Within B2GP-PLYP-D3(BJ)//ωB97X-D3(BJ), the gas-phase dissociative ionization e⁻ + Ge(OMe)2 → Ge(OMe)⁺ + OCH3 + 2 e⁻ (remark: not checked against measurements) is found to have a thermochemical threshold energy at 0 K of 10.41 eV.